DFT results

- P3121 Se(10-10) on P4/nmm BiOF(001): r²SCAN+rVV10 with HSE06 band edges valence offset (film less substrate) 1.84 eV
- BeO (112̄0)/TaC (100): r²SCAN+rVV10 (remark: an idealized interface; this method failed its lab check) inverse interface capacitance with frozen ions 1.7 m²/F, added equivalent oxide thickness with frozen ions 0.6 Å
- crystalline Ti₃ZrC₄/amorphous Al₂O₃, with 4.5 interfacial O atoms per nm²: r²SCAN with HSE06 band edges (remark: a learned potential made the glass; doubtful) hole barrier 4.523 eV
- trigonal Si₃N₄ (101̄0)/Ta (110): r²SCAN+rVV10 (remark: an idealized interface; this method failed its lab check) inverse interface capacitance with relaxed ions -0.2 m²/F, added equivalent oxide thickness with relaxed ions -0.1 Å
- HfB₂ (0001) on Mg₂V₂O₇ (001): r²SCAN+rVV10 with HSE06 band edges (remark: this method failed a lab check: a barrier's change between two metals on one substrate) electron barrier 0.34 eV, hole barrier 3.88 eV
- cubic CdSe (110) deposited on InP (110): r²SCAN+rVV10 with dielectric-dependent hybrid r²SCAN band edges valence offset (film less substrate) -0.62 eV
- Ca(111) on C-ended WC(0001) (tungsten carbide structure): r²SCAN+rVV10 work of separation 3.92 J/m², work of adhesion (at most twice the metal's surface energy) 1.12 J/m², contact angle 0 degrees, spacing 1.63 Å
- GdSi2 on CdSe(0001): r²SCAN with HSE06 band edges (remark: this method failed its lab check; 4f levels left out) electron barrier -0.29 eV, hole barrier 1.70 eV